Computed values

LaZnPO (space group P4/nmm, #129) by DD-r²SCANH with spin-orbit coupling -> theoretical band gap 1.52 eV; vs expt.: band gap 1.5 eV (approximate)
CdInAsS (space group R3m, #160) by r2SCAN meta-GGA -> crystal density 5.13 g/cm3, formation energy with respect to competing phases 20 meV/atom, energy of cohesion 2.90 eV per atom
C15 Laves phase BaPt2 by r2SCAN meta-GGA -> atomic volume 21.2 Å3/atom
MnPd7 (space group Fm-3m, #225) by r²SCAN+rVV10 -> maximum magnetic moment on an individual atom 4.26 μ_B, spontaneous magnetization 0.67 T, absolute DOS spin polarization at E_F 65 %, E(lowest non-FM order) − E(FM) 43 meV per magnetic atom